Computed values

tetragonal PtAu$_3$ [No. 123], (110) slab, 8.1 Å thick layer by TM (remark: doubtful: it includes the strain energy of another functional's geometry) → surface energy σ 1.6 J/m2
orthorhombic Pd$_8$Zn$_2$As [No. 71], (001) slab, 6.6 Å thick layer by HSE06 (remark: doubtful: it includes the strain energy of another functional's geometry) → surface energy σ 1.3 J/m2
tetragonal Cs$_2$SbOF$_5$ [No. 107], (100) slab, 6.3 Å thick layer by PBEsol → surface energy σ 0.1 J/m2
tetragonal BaLaBi [No. 139], (100) slab, 7.4 Å thick layer by r2SCAN → surface energy σ 0.6 J/m2